Calculated properties

## diamond (C), complex of a substitutional Mg dopant and a substitutional O dopant, charge 0, C1 but nearly Cs symmetry, atom: the defect's O, with 2 C and 1 Mg as neighbours
RPBE at r2SCAN's lattice results
remark: the ground state's spin is unsure
Einstein wavenumber ν̃_E in the stiffest direction with the remaining atoms held fixed: 891 cm⁻¹